Al2Ga3Sb2As3 (Cm); DFT (r2SCAN) (remark: doubtful); static k value 13
CsGaH4 (F-43m); GAM; static k value 6
Mg2ZnCd3Se6 (P1, No. 1); DFT (PBEsol) (remark: doubtful); static k value 9
MgCdZn4Se6 (Pmm2); DFT (PBEsol) (remark: doubtful); static k value 10
CsNa2LaCl6 (R3, No. 146); DFT (r2SCAN); static k value 6
Y6WO12 (R-3, No. 148), biaxially strained by +3% in the (11-20) plane; DFT (r2SCAN); static k value 27
Ba2InTaO6 (Fm-3m, No. 225); DFT (r2SCAN); static k value 26 [measured: static permittivity = 37.2 (ceramic, microwave frequency)]
Tl2ZrF6 (P-3m1), at 5 GPa; DFT (r2SCAN); static k value 17
SrNiTeO6 (P312, No. 149), biaxially strained by +1.2% in the (0001) plane; DFT (PBEsol) (remark: doubtful); static k value 11
Mg4InNbO8 (F-43m, No. 216); DFT (PBEsol); static k value 10
RbCsMgBr3Cl (Imm2); DFT (PBEsol); static k value 8
InMoO4F (C2/m, No. 12), ε = +3% along [001], all other strain components zero; DFT (PBEsol); static k value 6